DFT results

At the HSE06 ΔSCF on r²SCAN+rVV10 geometries level, an N atom (in H8NSi3; bonded to 3 Si) of the adsorbed product of the step O-H* + SiH3(NSi2H6) → O-SiH2(NSi2H6)* + H2 on amorphous SiO₂ with a surface OH density of 4.1 nm⁻² (adsorbate coverage of 0.69 per nm²) (remark: not checked against measurements; one small patch, and a learned potential made the glass; the surface is metastable, as it has a lower form; the product may have lower forms) shows a N 1s chemical shift referenced to the nitrogen atom bonded to 3 Si in the free SiH₃(NSi₂H₆) molecule of -0.25 eV. At the HSE06 ΔSCF on r²SCAN+rVV10 geometries level, an N atom (bonded to 2 C and Mo) of intact adsorbed Mo(NMe2)4 on amorphous Al₂O₃ with a surface OH density of 7.2 nm⁻² (adsorbate coverage of 0.90 per nm²) (remark: not checked against measurements; one small patch, and a learned potential made the glass; the surface is metastable, as it has a lower form; at best metastable, as a reacted form is lower) shows a core-level N 1s binding-energy shift (relative to N bonded to 2 C and Mo in gaseous Mo(NMe2)4) of 0.88 eV. At the r²SCAN ΔSCF level, the As_N-V_N complex in hexagonal gallium nitride (charge +3, atom: N with 4 Ga at 1.88 to 2.05 Å, 3.2 Å from the defect) (remark: such values missed their lab check) shows a ΔE_B(N 1s) relative to the perfect crystal of 1.33 eV, an initial-state contribution to the N 1s core-level shift relative to the perfect crystal of 1.50 eV and a screening contribution to the N 1s binding-energy shift with respect to the pristine crystal of -0.17 eV. At the HSE06 ΔSCF on r²SCAN+rVV10 geometries level, an N atom (in H6NSi2; bonded to 2 Si, and to Hf of the surface) of reacted trisilylamine (split into SiH3 (on O) and H6NSi2 (on Hf)) on bare monoclinic HfO2(-111) (coverage 0.76 per nm²) (remark: not checked against measurements; other products may be lower) shows a N 1s chemical shift referenced to the nitrogen atom bonded to 3 Si in the free SiH₃(NSi₂H₆) molecule of -1.91 eV. At the r²SCAN ΔSCF level, the Sb_N defect in β-silicon nitride (P6₃/m) (charge +2, on the N site with 3 Si at 1.73 Å, atom: N with 3 Si at 1.86 Å and 1 Sb at 2.33 Å, 2.3 Å from the defect) (remark: such values missed their lab check) shows a N 1s binding energy shift with respect to the corresponding site in the pristine bulk of 2.27 eV, a ΔE_B(N 1s) relative to the perfect-crystal N site average of 1.96 eV, an initial-state contribution to the N 1s core-level shift relative to the same site in the perfect crystal of 2.99 eV and a final-state contribution to the N 1s core-level shift relative to the same site in the perfect crystal of -0.72 eV. According to r²SCAN ΔSCF on r²SCAN+rVV10 geometries, an N atom (bonded to H and 2 C, and to Al of the surface; donating an H bond to N) of intact adsorbed HNMe2 on bare AlN(10-10) (coverage 1.08 per nm²) (remark: not checked against measurements) has a core-level N 1s binding-energy shift (relative to N bonded to H and 2 C in gaseous HNMe2) of 0.43 eV, an initial-state part of the N 1s shift (relative to N bonded to H and 2 C in gaseous HNMe2) of 2.23 eV and a final-state (screening) part of the N 1s shift (relative to N bonded to H and 2 C in gaseous HNMe2) of -1.80 eV. At the PBEsol ΔSCF on r²SCAN+rVV10 geometries level, an N atom (bonded to 2 C and Sn, and to Ir of the surface; one of 2 alike) of intact adsorbed Sn(NMe2)4 on Ir(111)-(2×2)-O (θ = 1/4, fcc sites) (adsorbate coverage of 0.98 per nm²) (remark: not checked against measurements; partly dissociated, with a bond stretched by over 18%) shows a N 1s binding energy shift with respect to N bound to 2 C and one Sn in gas-phase TDMASn after adding the work function of the adsorbate-free surface of 0.03 eV.